Computed values

Calculations on a neutral Ga vacancy (V_Ga) in MAX-phase Mo2GaC (32 atoms per supercell) with DFT (LDA) yield a density of electronic states g(E) within roughly 0.4 eV on either side of the Fermi level of 0.578 states/eV per atom.
Calculations on Si substituting for In (Si_In) in HgIn (No. 166) (biaxial ε∥ = +2.4% on (0001), 12.5% Si) with AM05 yield a density of electronic states g(E) within roughly 0.4 eV on either side of the Fermi level of 0.401 states/eV per atom.
Calculations on a neutral Si vacancy (V_Si) (site 3 of 4) in SnSi4CGe4 (No. 8) (30 atoms per supercell) with DFT-PBEsol yield a density of electronic states g(E) within roughly 0.4 eV on either side of the Fermi level of 0.154 states/eV per atom.
Calculations on a neutral Cu vacancy (V_Cu) in CuAl7 (No. 12) (32 atoms per supercell) with DFT-r2SCAN yield a density of electronic states g(E) within roughly 0.4 eV on either side of the Fermi level of 0.355 states/eV per atom.